PBE run on Sn2InCa (P4/mmm) finished: net magnetization = 0.00 Bohr magnetons per atom
r2SCAN run on SbSF (Pnma) finished: net magnetization = 0.00 Bohr magnetons per atom
r2SCAN run on Sr4Zr3C10N20 (Pc) finished: net magnetization = 0.00 Bohr magnetons per atom
r2SCAN run on Zn2Ba3As2O2 (C2/m) finished: net magnetization = 0.00 Bohr magnetons per atom
r2SCAN run on MoSi2N4 (P63/mmc) finished: net magnetization = 0.00 Bohr magnetons per atom
r2SCAN run on Fe2TbC2 (I4/mmm) (remark: 4f moments left out) finished: net magnetization = 0.00 Bohr magnetons per atom
r2SCAN run on dipotassium pentafluoroaluminate (P4/mmm) finished: net magnetization = 0.00 Bohr magnetons per atom
r2SCAN+rVV10 run on TaTe2O6Cl (R-3m) finished: net magnetization = 0.00 Bohr magnetons per atom
r2SCAN+rVV10 run on ZrAc3Sb3Te2 (P6_3/mcm) finished: net magnetization = 0.00 Bohr magnetons per atom
r2SCAN run on Ba2Ca(BO3)2 (R-3m) finished: net magnetization = 0.00 Bohr magnetons per atom
r2SCAN run on CsHf2O3(OH)3 (R3) finished: net magnetization = 0.00 Bohr magnetons per atom
r2SCAN run on Pa2CN (P4/mmm) finished: net magnetization = 0.00 Bohr magnetons per atom
r2SCAN+rVV10 run on Na2SnO3 (C2/m) finished: net magnetization = 0.00 Bohr magnetons per atom
HSE06 run on CaPoO3 (R3c) finished: net magnetization = 0.00 Bohr magnetons per atom
r2SCAN run on lead sulphide (P6_3/mmc) finished: net magnetization = 0.00 Bohr magnetons per atom
r2SCAN+rVV10 run on CsCuBr4 (I4/mcm) finished: net magnetization = 0.00 Bohr magnetons per atom